DFT results

According to HSE06 hybrid DFT, the In(Si)-Sn(Si) associate in c-Si (net spin 1 μB at charge 0 and 0 μB at charge -1) (remark: the pair isn't bound at some charges; such values missed their lab check) has a relaxation energy (charge 0, from the geometry of charge -1) of 0.13 eV, a Huang Rhys factor (charge 0, from the geometry of charge -1) of 6.1, an effective phonon energy (charge 0, along the 0/-1 configuration coordinate) of 21 meV, a relaxation energy (charge -1, from the geometry of charge 0) of 0.16 eV, a Huang Rhys factor (charge -1, from the geometry of charge 0) of 6.3 and an effective phonon energy (charge -1, along the 0/-1 configuration coordinate) of 25 meV.
At the HSE06 hybrid DFT level, the As(Si)-Cl(C) associate in 4H-SiC (on the hexagonal site of C and the hexagonal site of Si, net spin 1 μB at charge +1 and 0 μB at charge 0) (remark: depends on the cell's size; such values missed their lab check) shows a relaxation energy (charge +1, from the geometry of charge 0) of 0.48 eV, a Huang Rhys factor (charge +1, from the geometry of charge 0) of 8.2, an effective phonon energy (charge +1, along the +1/0 configuration coordinate) of 53 meV, a relaxation energy (charge 0, from the geometry of charge +1) of 0.32 eV, a Huang Rhys factor (charge 0, from the geometry of charge +1) of 5.1 and an effective phonon energy (charge 0, along the +1/0 configuration coordinate) of 54 meV.
At the HISS level, the Mn(Al) defect in corundum (Al₂O₃) (net spin 3 μB at charge +1 and 4 μB at charge 0) (remark: a lower electronic state was found; such values missed their lab check) shows a relaxation energy (charge +1, from the geometry of charge 0) of 1.49 eV, a Huang Rhys factor (charge +1, from the geometry of charge 0) of 20, an effective phonon energy (charge +1, along the +1/0 configuration coordinate) of 68 meV, a relaxation energy (charge 0, from the geometry of charge +1) of 1.63 eV, a Huang Rhys factor (charge 0, from the geometry of charge +1) of 22 and an effective phonon energy (charge 0, along the +1/0 configuration coordinate) of 67 meV.
At the HSE06 hybrid DFT level, Y on Zr's site next to a vacancy of O in HfZrO4 in Pc (on the O site with 1 Hf + 2 Zr neighbours at a mean 2.11 Å, net spin 0 μB at charge -1 and 1 μB at charge -2, in a metastable form at charge -1) (remark: one charge is never the lowest (negative U); the pair isn't bound at some charges; from an extrapolated curve; such values missed their lab check) shows a relaxation energy (charge -2, from the geometry of charge -1) of 0.76 eV and a Huang Rhys factor (charge -2, from the geometry of charge -1) of 20.
According to HSE06 hybrid DFT, the Mg(Si)-P(Si) associate in low quartz (SiO₂) (net spin 1 μB at charge +2 and 0 μB at charge +1) (remark: it has rearranged away from the named sites; such values missed their lab check) has a relaxation energy (charge +2, from the geometry of charge +1) of 1.35 eV, a Huang Rhys factor (charge +2, from the geometry of charge +1) of 37, an effective phonon energy (charge +2, along the +2/+1 configuration coordinate) of 30 meV, a relaxation energy (charge +1, from the geometry of charge +2) of 1.67 eV, a Huang Rhys factor (charge +1, from the geometry of charge +2) of 42 and an effective phonon energy (charge +1, along the +2/+1 configuration coordinate) of 34 meV.
According to HSE06 hybrid DFT, a vacancy of O next to interstitial H in monoclinic HfO2 in P21/c (on the O site with 4 Hf neighbours at a mean 2.20 Å, net spin 0 μB at charge -1 and 1 μB at charge -2) (remark: such values missed their lab check) has a relaxation energy (charge -1, from the geometry of charge -2) of 0.78 eV, a Huang Rhys factor (charge -1, from the geometry of charge -2) of 20, an effective phonon energy (charge -1, along the -1/-2 configuration coordinate) of 29 meV and an effective phonon energy (charge -2, along the -1/-2 configuration coordinate) of 28 meV.
At the HISS level, the N(O)-Zn(Ga) associate in InGaZnO₄ in #10 (with its cations ordered, on the O site with 1 Ga + 3 In neighbours at a mean 2.15 Å, net spin 1 μB at charge +3 and 2 μB at charge +2, in a metastable form at charge +2) (remark: it has rearranged away from the named sites; an unsure charge correction; from an extrapolated curve; such values missed their lab check) shows a relaxation energy (charge +2, from the geometry of charge +3) of 1.02 eV and a Huang Rhys factor (charge +2, from the geometry of charge +3) of 41.